| Crystal | Case | Method | Remark | TS bond length of the reacting H–O pair [angstrom] | TS bond length of the reacting C–Co pair [angstrom] | TS bond length of the reacting C–H pair [angstrom] | TS bond length of the reacting O–Co pair [angstrom] |
|---|---|---|---|---|---|---|---|
| native cobalt oxide, modelled as wurtzite CoO(0001) with 5.7 bridging OH/nm² | reaction Ru(tmm)(CO)3 → C7H5O3Ru* + H* (by C-H scission, and then H2O leaves to the gas; Ru(tmm)(CO)3 = tricarbonyl(trimethylenemethane)ruthenium) at a full inhibitor layer of (dimethylamino)trimethylsilane (bound by SiMe3(NMe2) + H* → SiC3H9* + C2H7N; 2.8 per nm²), in-plane cell area 1.40 nm² | r2SCAN+rVV10 | an unconfirmed saddle | 1.24 | 2.14 | 1.42 | 3.00 |